Simulation summary

formula	symmetry	case	functional	remark	work function Φ [eV]
LaCu2	-	(110) film, about 13 Å thick, with Ag for the outermost Cu	PBEsol	-	3.51
CaMgP(100) surface	I4/mmm, tetragonal	t_film = 8.2 Å	PBEsol	doubtful	3.17
CaMgIn(100) surface	P4/nmm, tetragonal	t_film = 8.9 Å	HISS	-	3.24
La₂Pd₆P	-	(0001) slab, about 11 Å thick, orientation given in the ordered crystal's axes, with copper in place of the outermost palladium	r2SCAN	-	4.04